First-principles data

| Formula | System | Theory | Remark | Quadrupole coupling C_Q of ⁶⁷Zn [MHz] |
|---|---|---|---|---|
| amorphous InGaZnO4 of low density (5.24 g/cm³) | Zn atom (bonded to 4 O; 2.42 Å from the defect) at interstitial H (charge -1; as a hydroxyl; nearest metals Zn at 2.4 Å, Zn at 2.4 Å, Ga at 2.7 Å, In at 3.0 Å and Zn at 3.4 Å) | HSE06 on r2SCAN geometries | such values missed their lab check; a learned potential made the glass; metals trap two of the electrons, and in HSE06 such forms are almost never as stable as charge +1; includes a lasting rearrangement of the glass | -19.4 |